Calculated properties

DFT-r2SCAN predicts that Cr1 Ga2 Rh4 Sc1 [P4/mmm] has a magnitude of e²qQ/h at the Cr site of 3.78 MHz, a Cr NQR frequency ν_NQR (highest line) of 1.93 MHz, an electric field gradient Vzz at Rh of -0.61 ×10²¹ V/m² and an asymmetry parameter of the electric field gradient at Rh of 0.59.
DFT-r2SCAN gives Ba2 La1 Nb1 O6 [I4/m] a magnitude of e²qQ/h at the La site of 3.39 MHz, a La NQR frequency ν_NQR (highest line) of 0.726 MHz, an electric field gradient Vzz at Nb of 0.57 ×10²¹ V/m², an asymmetry parameter of the electric field gradient at Nb of 0.00, a magnitude of e²qQ/h at the Nb site of 4.38 MHz and a Nb NQR frequency ν_NQR (highest line) of 0.731 MHz.
DFT-r2SCAN gives B1 Ba1 Ru2 Sn2 [P4/mmm] a magnitude of e²qQ/h at the Ru site of 44.1 MHz, a Ru NQR frequency ν_NQR (highest line) of 11.9 MHz, an electric field gradient Vzz at Sn of 3.78 ×10²¹ V/m², an asymmetry parameter of the electric field gradient at Sn of 0.00, an electric field gradient Vzz at B of 2.02 ×10²¹ V/m² and an asymmetry parameter of the electric field gradient at B of 0.00.
r²SCAN+U gives Al1 Ca2 Mo1 O5 [Cc] a magnitude of e²qQ/h at the Mo site of 5.22 MHz and a Mo NQR frequency ν_NQR (highest line) of 1.54 MHz.
DFT-r2SCAN predicts that ScGaGe [Cmmm] has a magnitude of e²qQ/h at the Ge site of 69.1 MHz and a Ge NQR frequency ν_NQR (highest line) of 11.2 MHz.
r²SCAN+U+rVV10 gives Br6 Ca1 Cs2 Mn1 [P3̄m1] a magnitude of e²qQ/h at the Ca site of 0.917 MHz, a Ca NQR frequency ν_NQR (highest line) of 0.196 MHz, an electric field gradient Vzz at Mn of -0.084 ×10²¹ V/m², an asymmetry parameter of the electric field gradient at Mn of 0.00, a magnitude of e²qQ/h at the Mn site of 0.673 MHz and a Mn NQR frequency ν_NQR (highest line) of 0.202 MHz.
DFT-r2SCAN gives Co2 Ga1 Zn1 [P4/mmm] a magnitude of e²qQ/h at the Zn site of 2.72 MHz, a Zn NQR frequency ν_NQR (highest line) of 0.743 MHz, an electric field gradient Vzz at Ga of 1.09 ×10²¹ V/m², an asymmetry parameter of the electric field gradient at Ga of 0.13, a magnitude of e²qQ/h at the Ga site of 4.52 MHz and a Ga NQR frequency ν_NQR (highest line) of 2.27 MHz.
DFT-r2SCAN predicts that Hf1 Ni1 P1 Ta1 [P2₁/m] has a magnitude of e²qQ/h at the Ta site of 614 MHz, a Ta NQR frequency ν_NQR (highest line) of 130 MHz, an electric field gradient Vzz at Ni of -1.80 ×10²¹ V/m², an asymmetry parameter of the electric field gradient at Ni of 0.84, a magnitude of e²qQ/h at the Ni site of 7.04 MHz and a Ni NQR frequency ν_NQR (highest line) of 3.91 MHz.